[r2SCAN molecular dynamics] NH₂,H-passivated AlN(10-10) (1 NH₂ per outermost Al, 1 H per outermost N), recoil ejection of Al(NH2) from the surface, kick along the outward normal to the group Al(NH2) as a whole, which has 3 Al-N bonds to the surface and whose Al lies 2.49 Å below the highest atom, 0.93 nm² cell at 0 K, one trajectory after a recoil of 17.25 eV: rise of the Al(NH2) (at 6.17 fs) = 0.530 Å, rise of the Al(NH2) (at 12.6 fs) = 1.04 Å, rise of the Al(NH2) (at 19.36 fs) = 1.52 Å, rise of the Al(NH2) (at 28.2 fs) = 2.05 Å, rise of the Al(NH2) (at 37.2 fs) = 2.51 Å, rise of the Al(NH2) (at 49.2 fs) = 3.04 Å